Simulation summary

Crystal & Symmetry & System & Theory & Remark & Result \\
\hline
InAlPSb & P21/m & neutral Al vacancy, 32-atom cell, from the pure elements & DFT (LDA) & doubtful: it includes the strain energy of another functional's geometry & formation energy 1.87 eV \\
CCrMoSi$_{2}$Y$_{2}$ & Cm, monoclinic & vanadium at the Cr position, 1 of 4 replaced & DFT (r2SCAN) & - & substitution energy -0.69 eV \\